crystal	symmetry	system	theory	emission FWHM at 300 K for hole capture in charge state 0 [eV]
Ge(TeO3)2	P21/c	F on O's site, site 4e at 0.27 0.71 0.59	r²SCAN with HSE06 band edges	0.70